First-principles data

## amorphous oxide of Ga and Zn in the atomic ratio 1:1, O atom (bonded to 1 Ga and 3 Zn at 1.87 to 2.09 Å), melt-quench model no. 1, without defects
HSE06 on r2SCAN geometries results
remark: such values missed their lab check; a learned potential made the glass
quadrupole coupling C_Q of ¹⁷O: -3.74 MHz

## a-In₂O₃, O atom (bonded to 4 In; 1.93 Å from the defect) at interstitial H (charge +1; as a hydroxyl; nearest metals In at 2.5 Å, In at 2.5 Å, In at 2.6 Å, In at 2.7 Å and In at 2.8 Å)
LAK on r2SCAN geometries results
remark: such values missed their lab check; a learned potential made the glass
quadrupole coupling C_Q of ¹⁷O: 1.57 MHz

## amorphous InGaZnO4, O atom (bonded to 2 Ga and 1 Zn; 3.82 Å from the defect) at an O vacancy (charge 0; the missing O was bonded to 2 Ga and 1 Zn; nearest metals Ga at 1.6 Å, Ga at 1.6 Å, Zn at 2.0 Å, Zn at 3.8 Å and In at 3.8 Å)
r2SCAN results
remark: such values missed their lab check; a learned potential made the glass
quadrupole coupling C_Q of ¹⁷O: 4.16 MHz
field-gradient asymmetry η: 0.81

## amorphous oxide of In and Zn in the atomic ratio 1:2, O atom (bonded to 3 In and 1 Zn; 2.37 Å from the defect) at an O vacancy holding two H (charge 0; as two H on metals; the missing O was bonded to 4 In; nearest metals In at 2.3 Å, In at 2.6 Å, In at 2.6 Å, In at 2.8 Å and Zn at 3.0 Å)
HSE06 on r2SCAN geometries results
remark: such values missed their lab check; a learned potential made the glass
quadrupole coupling C_Q of ¹⁷O: 3.21 MHz

## amorphous In-Ga oxide (In:Ga = 1:1), O atom (bonded to 1 In and 3 Ga; 2.54 Å from the defect) at an O vacancy holding one H (charge -1; as H on metal; the missing O was bonded to 3 In and 1 Ga; nearest metals Ga at 1.7 Å, In at 1.8 Å, In at 2.5 Å, Ga at 3.6 Å and Ga at 3.7 Å)
HSE06 on r2SCAN geometries results
remark: such values missed their lab check; a learned potential made the glass; metals trap two of the electrons, and in HSE06 such forms are almost never as stable as charge +1
quadrupole coupling C_Q of ¹⁷O: -3.53 MHz

## In-Ga-Zn oxide (amorphous, 1:3:2 metal atomic ratio), O atom (bonded to 1 In and 2 Ga; 2.97 Å from the defect) at an O vacancy holding two H (charge +2; as one H on metal and a hydroxyl; the missing O was bonded to 2 In, 1 Ga and 1 Zn; nearest metals Ga at 1.7 Å, In at 2.2 Å, Zn at 2.6 Å, In at 2.7 Å and Ga at 3.7 Å)
r2SCAN results
remark: such values missed their lab check; a learned potential made the glass
quadrupole coupling C_Q of ¹⁷O: 4.06 MHz
field-gradient asymmetry η: 0.14

## In-Ga-Zn oxide (amorphous, 10:1:1 metal atomic ratio), O atom (bonded to 4 In; 2.93 Å from the defect) at an O vacancy holding one H (charge +1; as H on metal; the missing O was bonded to 4 In; nearest metals In at 2.2 Å, In at 2.2 Å, In at 2.3 Å, In at 2.3 Å and In at 3.4 Å)
HSE06 on r2SCAN geometries results
remark: such values missed their lab check; a learned potential made the glass
quadrupole coupling C_Q of ¹⁷O: 1.20 MHz

## amorphous In-Zn oxide (In:Zn = 1:1), O atom (bonded to 3 In and 1 Zn at 1.93 to 2.48 Å), defect-free, quenched sample 1
r2SCAN with semicore states results
remark: such values missed their lab check; a learned potential made the glass
quadrupole coupling C_Q of ¹⁷O: -2.06 MHz

## a-Ga₂O₃, O atom (bonded to 3 Ga at 1.83 to 1.93 Å) (the higher in coupling of 2 such), melt-quench model no. 2, without defects
LAK on r2SCAN geometries results
remark: such values missed their lab check; a learned potential made the glass
quadrupole coupling C_Q of ¹⁷O: 6.07 MHz

## amorphous oxide of Ga and Zn in the atomic ratio 2:1, O atom (bonded to 1 Ga and 2 Zn; 2.65 Å from the defect) at interstitial H (charge -1; as H on metal; nearest metals Ga at 1.6 Å, Ga at 2.1 Å, Ga at 2.9 Å, Zn at 3.1 Å and Zn at 3.2 Å)
LAK on r2SCAN geometries results
remark: such values missed their lab check; a learned potential made the glass; usually not the lowest form at this charge; includes a lasting rearrangement of the glass; the sign means little, as η is near 1
quadrupole coupling C_Q of ¹⁷O: -4.29 MHz

## In-Ga-Zn oxide (amorphous, 5:1:3 metal atomic ratio), O atom (bonded to 3 In; 2.99 Å from the defect) at an O vacancy holding one H (charge -1; as H on metal; the missing O was bonded to 1 Ga and 2 Zn; nearest metals Zn at 2.0 Å, Zn at 2.0 Å, Ga at 2.1 Å, In at 2.6 Å and Ga at 3.3 Å)
r2SCAN results
remark: such values missed their lab check; a learned potential made the glass; metals trap two of the electrons, and in HSE06 such forms are almost never as stable as charge +1
quadrupole coupling C_Q of ¹⁷O: 5.53 MHz
field-gradient asymmetry η: 0.10

## amorphous In-Ga-Zn oxide (In:Ga:Zn = 1:1:2), O atom (bonded to 2 In and 1 Ga; 3.19 Å from the defect) at an O vacancy (charge +2; the missing O was bonded to 1 In, 1 Ga and 2 Zn; nearest metals Zn at 2.4 Å, In at 2.5 Å, Zn at 2.7 Å, Zn at 2.9 Å and Ga at 3.0 Å)
HSE06 on r2SCAN geometries results
remark: such values missed their lab check; a learned potential made the glass; includes a lasting rearrangement of the glass
quadrupole coupling C_Q of ¹⁷O: 4.73 MHz

## In-Ga-Zn oxide (amorphous, 1:1:4 metal atomic ratio), O atom (bonded to 1 In and 3 Zn at 1.97 to 2.16 Å), melt-quench model no. 3, without defects
r2SCAN results
remark: such values missed their lab check; a learned potential made the glass
quadrupole coupling C_Q of ¹⁷O: 2.20 MHz
field-gradient asymmetry η: 0.66

## In-Ga-Zn oxide (amorphous, 4:2:3 metal atomic ratio), O atom (bonded to 1 In and 2 Ga at 1.92 to 2.17 Å), melt-quench model no. 5, without defects
r2SCAN with semicore states results
remark: such values missed their lab check; a learned potential made the glass
quadrupole coupling C_Q of ¹⁷O: 3.94 MHz

## amorphous oxide of In and Ga in the atomic ratio 2:1, O atom (bonded to 1 In and 3 Ga; 3.82 Å from the defect) at an O vacancy (charge +2; the missing O was bonded to 3 In and 1 Ga; nearest metals In at 2.1 Å, Ga at 2.1 Å, In at 2.4 Å, In at 2.7 Å and Ga at 3.1 Å)
r2SCAN results
remark: such values missed their lab check; a learned potential made the glass
quadrupole coupling C_Q of ¹⁷O: -2.71 MHz
field-gradient asymmetry η: 0.66

## amorphous oxide of In and Zn in the atomic ratio 2:1, O atom (bonded to 3 In and 1 Zn; 3.98 Å from the defect) at interstitial H (charge -1; as a hydroxyl; nearest metals Zn at 2.2 Å, In at 2.6 Å, Zn at 2.9 Å, In at 3.1 Å and In at 3.1 Å)
HSE06 on r2SCAN geometries results
remark: such values missed their lab check; a learned potential made the glass; the structure isn't a minimum in HSE06; it may ionize in a larger cell; metals trap two of the electrons, and in HSE06 such forms are almost never as stable as charge +1; includes a lasting rearrangement of the glass; the sign means little, as η is near 1
quadrupole coupling C_Q of ¹⁷O: 2.79 MHz

## amorphous In-Ga-Zn oxide (In:Ga:Zn = 2:3:1), O atom (bonded to 2 In and 2 Ga at 1.89 to 2.40 Å), defect-free, quenched sample 1
r2SCAN with semicore states results
remark: such values missed their lab check; a learned potential made the glass
quadrupole coupling C_Q of ¹⁷O: -3.70 MHz

## amorphous In-Ga-Zn oxide (In:Ga:Zn = 2:2:1), O atom (of a hydroxyl; neighbours Ga at 1.83 Å (which has 4 O), In at 2.18 Å (5 O); H at 0.986 Å; 0.99 Å from the defect) at interstitial H (charge +1; as a hydroxyl; nearest metals Ga at 2.3 Å, Ga at 2.5 Å, Zn at 2.6 Å, In at 2.7 Å and Zn at 3.2 Å)
r2SCAN results
remark: such values missed their lab check; a learned potential made the glass
quadrupole coupling C_Q of ¹⁷O: 6.05 MHz
field-gradient asymmetry η: 0.77

## amorphous oxide of In and Ga in the atomic ratio 1:2, O atom (bonded to 1 In and 2 Ga; 2.70 Å from the defect) at an O vacancy (charge 0; the missing O was bonded to 4 Ga; nearest metals Ga at 1.8 Å, Ga at 2.1 Å, Ga at 2.3 Å, Ga at 2.3 Å and Ga at 3.2 Å)
HSE06 on r2SCAN geometries results
remark: such values missed their lab check; a learned potential made the glass
quadrupole coupling C_Q of ¹⁷O: 5.39 MHz

## amorphous oxide of In and Zn in the atomic ratio 1:3, O atom (bonded to 2 In and 2 Zn; 2.86 Å from the defect) at an O vacancy (charge 0; the missing O was bonded to 2 In and 1 Zn; nearest metals Zn at 1.6 Å, In at 1.9 Å, In at 2.3 Å, Zn at 2.7 Å and Zn at 3.1 Å)
r2SCAN results
remark: such values missed their lab check; a learned potential made the glass; it may ionize in a larger cell
quadrupole coupling C_Q of ¹⁷O: 1.15 MHz
field-gradient asymmetry η: 0.89

## In-Ga-Zn oxide (amorphous, 1:2:1 metal atomic ratio), O atom (bonded to 3 In and 1 Ga at 1.95 to 2.22 Å), melt-quench model no. 3, without defects
r2SCAN with semicore states results
remark: such values missed their lab check; a learned potential made the glass
quadrupole coupling C_Q of ¹⁷O: 1.58 MHz

## amorphous oxide of In and Ga in the atomic ratio 3:1, O atom (bonded to 3 In and 1 Ga; 2.68 Å from the defect) at an O vacancy holding two H (charge +2; as one H on metal and a hydroxyl; the missing O was bonded to 2 In and 2 Ga; nearest metals Ga at 2.0 Å, In at 2.2 Å, Ga at 2.2 Å, In at 2.7 Å and Ga at 3.4 Å)
HSE06 on r2SCAN geometries results
remark: such values missed their lab check; a learned potential made the glass
quadrupole coupling C_Q of ¹⁷O: 2.85 MHz